DFT-PBEsol run on Li₄Ge₂S₃O₃ (P1) finished: ΔE_mix vs. Imm2 Li₂GeO₃ and Imm2 Li₂GeS₃ = 126.2 meV atom⁻¹